β-ZrF₄(100) surface, reaction Zr* + F* + C2H6(g) → Zr(C2H5)* + HF(g) at a top Zr atom (originally bonded to 6 F), 1.54 nm² supercell; HSE06-D3(BJ)//r²SCAN+rVV10 (remark: not checked against measurements); reaction energy of the ligand's uptake: 2.01 eV
orthorhombic Pt₂Ga (Pmma), r2SCAN-optimized geometry with lattice parameters b < c < a; r²SCAN + Boltzmann transport with a constant mean free path (remark: this method missed its lab check); 1/(e·abs(mean R_H)) at 295 K: 0.541 ×10²² cm⁻³; Hall-effect mobility at 295 K per nm of carrier mean free path: 2.07 cm²/(V s)
a-Si₃N₄ slab terminated by NH₂ (4.3 nm⁻²) and NH (4.3 nm⁻²), reaction [C2H3O2]* + Ru(EtCp)2 → EtCp* + [C2H3O2]Ru(EtCp) (Ru(EtCp)2 = bis(ethylcyclopentadienyl)ruthenium) at a full inhibitor layer of acetic acid (bound by AcOH + NH2* → C2H3O2* + NH3; 4.3 per nm²), at a gas pressure of 10 Pa, in a 1.16 nm² simulation cell; transition-state theory on optB88-vdW//r²SCAN+rVV10 (remark: not checked against measurements; from a constrained structure, not a true saddle; its edge-sharing tetrahedra may be unusually reactive; one patch of a glass that a learned potential made; the final products' energy is unknown; the slab has a lower form; with estimated vibrations); log10(net TOF / s⁻¹) at 150 °C, without competing reactions: -59.6; log10(net TOF / s⁻¹) at 250 °C, without competing reactions: -48.5; log10(net TOF / s⁻¹) at 350 °C, without competing reactions: -40.9
copper impurity at the CSL Σ5 (310)[001] symmetric tilt boundary in fcc rhodium, most stable solute configuration, Γ = 1/0.91 atoms/nm²; r2SCAN meta-GGA; shortest Cu-Rh distance from the solute: 2.43 Å; Bader charge on the Cu solute atom: 0.21 e; Hirshfeld-partitioned magnetic moment of solute Cu: 0.00 Bohr magnetons; Voronoi volume of the Cu solute: 13.9 Å^3
reaction Ru(C6H6)(chd)* → Ru(cyclo[CH2CHCHCHCHCH])(C6H6)* + H* on Ru/Si-terminated CsCl-type RuSi(110), chd: 1,3-cyclohexadiene; rev-vdW-DF2; C–H distance in the transition state, breaking bond: 1.69 Å; abs(ν_imag) at the TS, rigid slab: 519 1/cm; net Bader charge on the adsorbate in the activated complex: 0.42 e; ZPE correction to the forward barrier: -0.10 eV
reaction Ir(acac)* → Ir* + acac* on Si-terminated IrSi(011) (axes b < a < c), acac: acetylacetonate; rev-vdW-DF2 (remark: this method puts whole depositions too far uphill); reaction energy for separately adsorbed reactants and products: 0.09 eV
InGaZnO₄ (amorphous, low density, 5.24 g/cm³), O atom (bonded to 2 Ga and 1 Zn; 2.82 Å from the defect) at an O vacancy holding one H (charge +1; as H on metal; the missing O was bonded to 2 Ga and 1 Zn; nearest metals Ga at 1.9 Å, Zn at 2.7 Å, Ga at 3.1 Å, Zn at 3.2 Å and Ga at 3.3 Å); r2SCAN meta-GGA (remark: such values missed their lab check; a learned potential made the glass); ¹⁷O quadrupolar coupling constant C_Q: -4.75 MHz; asymmetry parameter of the nuclear quadrupole interaction: 0.82
gas-phase reaction B(OiPr)3 → BH(OiPr)2 + Me2CO; transition-state theory on ωB97M-V//PBE0-D3(BJ) (remark: not checked against measurements); common logarithm of the unimolecular rate coefficient in the high-pressure limit (s⁻¹), 200 °C: -16.3; common logarithm of the unimolecular rate coefficient in the high-pressure limit (s⁻¹), 300 °C: -11.0; common logarithm of the unimolecular rate coefficient in the high-pressure limit (s⁻¹), 400 °C: -7.2